DFT results

Q: What does mBEEF give for germanium substituting for phosphorus in AgIn3P2Te2 [P-4m2] (1 out of 8) (remark: doubtful: the cell isn't fully relaxed)?
A: The substitution energy E_sub is 1.00 eV.